DFT results

formula & space group & functional & colour CIELAB (L*) & colour CIELAB (a*) & colour CIELAB (b*) & colour CIELAB (C*) \\
\hline
Zr$_{2}$MnAl & P4/mmm & r²SCAN & 78 & 5 & 5 & 7 \\
MgPdAgAu & F$\bar{4}$3m & r²SCAN & 83 & 1 & 11 & 11 \\
Sc$_{6}$Bi$_{3}$As$_{2}$Te & C2/m & r²SCAN & 71 & -1 & -4 & 4 \\
ZrRhAl & Pnma & r²SCAN & 78 & 2 & 2 & 3 \\